We ran HSE06 ΔSCF on r²SCAN+rVV10 geometries on a surface Al atom (bonded to 3 O, and to O of the adsorbate; 0.3 Å above the adsorbate-free surface's top heavy atom) beside reacted hexafluoroacetylacetone (enol) (split into C5HF6O2 (on Al) and H (on O)) on bare α-Al2O3(0001) (coverage 0.73 per nm²) (remark: its lab check passed, but had no case like this; its calibration, in a metal, may not carry over; other products may be lower) and found that its core-level Al 2p3/2 binding energy (from the vacuum level of the adsorbate-free surface, calibrated to one measured line) is 78.88 eV.